First-principles data

We ran r2SCAN+rVV10 on the reaction Ge-H* + Hf(NEtMe)4 → Ge-NEtMe* + HfH(NEtMe)3 (ligand's swap with surface hydrogen) on Ge(100)-(2×1), with one H on each dimer atom (1.28 nm² cell) and found that its Ge–N distance for the bond formed in the reaction, in the product is 1.86 angstrom.